PET-OMat, anharmonic (SCPH), on a structure that the potential relaxed and DFT didn't predicts that LaNi₄Th₄ (space group Immm) (temperature: 300) has a minimum static SCPH frequency in the supercell at 300 K with a machine-learning interatomic potential of 8 cm⁻¹, a static ω of the softest cell-doubling phonon (T = 300 K, SCPH, ML potential) of 15 cm⁻¹, an anharmonicity measure σ^A at 300 K (SCPH, MLIP) of 0.29, a vibrational free energy at 300 K from SCPH with a machine-learned potential of -70.9 meV per atom and a temperature above which the structure is dynamically stable by SCPH with a machine-learning interatomic potential of 0.0 K. PET-OMat, anharmonic (SCPH), on a structure that the potential relaxed and DFT didn't predicts that AuGe₄Rb₃ (space group Pmmn) (temperature: 300) has a minimum static SCPH frequency in the supercell at 300 K with a machine-learning interatomic potential of 12 cm⁻¹, a static ω of the softest cell-doubling phonon (T = 300 K, SCPH, ML potential) of 12 cm⁻¹, an anharmonicity measure σ^A at 300 K (SCPH, MLIP) of 0.37, a vibrational free energy at 300 K from SCPH with a machine-learned potential of -76.8 meV per atom and a temperature above which the structure is dynamically stable by SCPH with a machine-learning interatomic potential of 0.0 K. PET-MAD, anharmonic (SCPH), on a structure that the potential relaxed and DFT didn't gives Ag2CaO4 (space group I41/a) (temperature: 300) a minimum static SCPH frequency in the supercell at 300 K with a machine-learning interatomic potential of 82 cm⁻¹, a static ω of the softest cell-doubling phonon (T = 300 K, SCPH, ML potential) of 82 cm⁻¹, an anharmonicity measure σ^A at 300 K (SCPH, MLIP) of 0.19, a vibrational free energy at 300 K from SCPH with a machine-learned potential of 33.8 meV per atom and a temperature above which the structure is dynamically stable by SCPH with a machine-learning interatomic potential of 0.0 K. PET-OMAD, anharmonic (SCPH) (on a structure that the potential relaxed and DFT didn't) gives RbSeO2F (space group Pc) (temperature: 300) a minimum static SCPH frequency in the supercell at 300 K with a machine-learning interatomic potential of -24 cm⁻¹, a static ω of the softest cell-doubling phonon (T = 300 K, SCPH, ML potential) of -24 cm⁻¹, a lowest static optical phonon frequency at Γ, if that mode is polar (SCPH, ML potential, 300 K) of 40 cm⁻¹ and an anharmonicity measure σ^A at 300 K (SCPH, MLIP) of 0.38. PET-OMAD, anharmonic (SCPH) (on a structure that the potential relaxed and DFT didn't) gives CaF₃K (space group I4/mcm) (temperature: 300) a minimum static SCPH frequency in the supercell at 300 K with a machine-learning interatomic potential of -35 cm⁻¹, a static ω of the softest cell-doubling phonon (T = 300 K, SCPH, ML potential) of -35 cm⁻¹ and an anharmonicity measure σ^A at 300 K (SCPH, MLIP) of 0.37. PET-MAD, anharmonic (SCPH), on a structure that the potential relaxed and DFT didn't gives Li₂O₃Sn (space group C2/m) (temperature: 300) a minimum static SCPH frequency in the supercell at 300 K with a machine-learning interatomic potential of 60 cm⁻¹, a static ω of the softest cell-doubling phonon (T = 300 K, SCPH, ML potential) of 60 cm⁻¹, an anharmonicity measure σ^A at 300 K (SCPH, MLIP) of 0.23, a vibrational free energy at 300 K from SCPH with a machine-learned potential of 42.0 meV per atom and a temperature above which the structure is dynamically stable by SCPH with a machine-learning interatomic potential of 0.0 K. PET-OMat, anharmonic (SCPH) (on a structure that the potential relaxed and DFT didn't) gives LaLiTe₂ (space group R3̄m) (temperature: 300) a minimum static SCPH frequency in the supercell at 300 K with a machine-learning interatomic potential of 13 cm⁻¹, a static ω of the softest cell-doubling phonon (T = 300 K, SCPH, ML potential) of 19 cm⁻¹, an anharmonicity measure σ^A at 300 K (SCPH, MLIP) of 0.33, a vibrational free energy at 300 K from SCPH with a machine-learned potential of -60.8 meV per atom and a temperature above which the structure is dynamically stable by SCPH with a machine-learning interatomic potential of 0.0 K. PET-OMat, anharmonic (SCPH) (on a structure that the potential relaxed and DFT didn't) predicts that I₂InTl (space group Fm3̄m) (temperature: 300) has a minimum static SCPH frequency in the supercell at 300 K with a machine-learning interatomic potential of 9 cm⁻¹, a static ω of the softest cell-doubling phonon (T = 300 K, SCPH, ML potential) of 9 cm⁻¹, a lowest static optical phonon frequency at Γ, if that mode is polar (SCPH, ML potential, 300 K) of 17 cm⁻¹, an anharmonicity measure σ^A at 300 K (SCPH, MLIP) of 0.69 and a vibrational free energy at 300 K from SCPH with a machine-learned potential of -138.2 meV per atom. PET-OMAD, anharmonic (SCPH) (on a structure that the potential relaxed and DFT didn't) gives AgBr₂Li (space group P4̄m2) (temperature: 300) a minimum static SCPH frequency in the supercell at 300 K with a machine-learning interatomic potential of 13 cm⁻¹, a static ω of the softest cell-doubling phonon (T = 300 K, SCPH, ML potential) of 20 cm⁻¹, a lowest static optical phonon frequency at Γ, if that mode is polar (SCPH, ML potential, 300 K) of 36 cm⁻¹, an anharmonicity measure σ^A at 300 K (SCPH, MLIP) of 0.46, a vibrational free energy at 300 K from SCPH with a machine-learned potential of -57.7 meV per atom and a temperature above which the structure is dynamically stable by SCPH with a machine-learning interatomic potential of 0.0 K. PET-OMAD, anharmonic (SCPH) (on a structure that the potential relaxed and DFT didn't) gives O₄ScTa (space group I4₁md) (temperature: 300) a minimum static SCPH frequency in the supercell at 300 K with a machine-learning interatomic potential of 50 cm⁻¹, a static ω of the softest cell-doubling phonon (T = 300 K, SCPH, ML potential) of 56 cm⁻¹, a lowest static optical phonon frequency at Γ, if that mode is polar (SCPH, ML potential, 300 K) of 92 cm⁻¹, an anharmonicity measure σ^A at 300 K (SCPH, MLIP) of 0.23, a vibrational free energy at 300 K from SCPH with a machine-learned potential of 41.6 meV per atom and a temperature above which the structure is dynamically stable by SCPH with a machine-learning interatomic potential of 0.0 K. PET-OMAD, anharmonic (SCPH), on a structure that the potential relaxed and DFT didn't predicts that BaPdSr (space group P2₁3) (temperature: 300) has a minimum static SCPH frequency in the supercell at 300 K with a machine-learning interatomic potential of -17 cm⁻¹, a static ω of the softest cell-doubling phonon (T = 300 K, SCPH, ML potential) of 15 cm⁻¹ and an anharmonicity measure σ^A at 300 K (SCPH, MLIP) of 0.33. PET-OMAD, anharmonic (SCPH) (on a structure that the potential relaxed and DFT didn't) gives LiSbTe₂ (space group R3̄m) (temperature: 300) a minimum static SCPH frequency in the supercell at 300 K with a machine-learning interatomic potential of 19 cm⁻¹, a static ω of the softest cell-doubling phonon (T = 300 K, SCPH, ML potential) of 26 cm⁻¹, a lowest static optical phonon frequency at Γ, if that mode is polar (SCPH, ML potential, 300 K) of 57 cm⁻¹, an anharmonicity measure σ^A at 300 K (SCPH, MLIP) of 0.37, a vibrational free energy at 300 K from SCPH with a machine-learned potential of -57.8 meV per atom and a temperature above which the structure is dynamically stable by SCPH with a machine-learning interatomic potential of 0.0 K.